Calculated properties

Q: What does HSE06-D3(BJ)//r2SCAN+rVV10 give for the reaction H* + H* → H2(g) (recombinative desorption) at the two atoms of one dimer (Si-H and Si-H) on H-covered Si(001)-2×1, with one Ga atom in the nearest like top site that isn't bonded to the site (no H on Ga, 2.36 nm² cell) (remark: not checked against measurements)?
A: The reaction energy including product desorption is 2.15 eV, the E_rxn, adsorbed final state, no desorption is 2.08 eV and the E_des of the gaseous product is 0.08 eV.

Q: What does HSE06-D3(BJ)//r2SCAN+rVV10 with a CCSD(T) cluster correction give for the etch step (*O)3Ti(OH) + HF(g) + H2O(g) → (*O)3TiF + H2O(g) + H2O(g) (HF replacing OH, with H2O as the proton's relay; Ti in place of the reacting Si atom) on α-cristobalite SiO2(101) with 4.9 single silanols per nm² (1.63 nm² cell) (remark: not checked against measurements)?
A: The ΔE_rxn with reactants and products at infinite separation is -0.36 eV, the relative energy of the adsorbed product state (separated reactants = 0) is -1.67 eV and the ΔE for desorbing both volatile reaction products is 1.30 eV.

Task: estimate the optB88-vdW//rev-vdW-DF2 result for *AlClI2 → *AlClI + *I on theta-CuAl2(001) (Al-terminated) (remark: this method puts whole depositions too far uphill).
Answer: ΔrE for separately adsorbed species 0.03 eV

Task: estimate the optB88-vdW//rev-vdW-DF2 result for CCHCHCCCH2CH2CO(a) → CCH2CH2CO(a) + CCHCHC(a) on the ruthenium (0001) surface (remark: not checked against measurements).
Answer: ΔrE for separately adsorbed species -0.68 eV

Task: estimate the r2SCAN+rVV10//rev-vdW-DF2 result for the dissociation of TaNF2* into TaNF* and F* on N-terminated ε-TaN(10-11) (remark: this method puts whole depositions too far uphill).
Answer: ΔrE for separately adsorbed species -0.10 eV

Q: What does optB88-vdW//rev-vdW-DF2 give for *Ta(C2H4)Cl4 → *TaCl4 + *C2H4 on the Al-terminated (110) facet of Al3Ta (remark: this method puts whole depositions too far uphill; the program warned about an electronic state)?
A: The ΔrE for separately adsorbed species is -0.44 eV.

Q: What does RPBE//rev-vdW-DF2 give for the step in which adsorbed CHC(CF3)O and adsorbed O react to give adsorbed CC(CF3)O and adsorbed OH on Ir(111) (remark: not checked against measurements)?
A: The ΔrE for separately adsorbed species is 0.54 eV.

Q: What does optB88-vdW//rev-vdW-DF2 give for the reaction SiH4* → SiH3* + H* on Ni/Si-terminated NiSi(111) precovered with 2.6 Si per nm² (1.16 nm² cell) (remark: not checked against measurements)?
A: The ΔrE for separately adsorbed species is -0.71 eV.